VSeTe in P-6m2, (0001) plane strained biaxially by -3.6%; rev-vdW-DF2; (0001) out-of-plane strain 3.266 %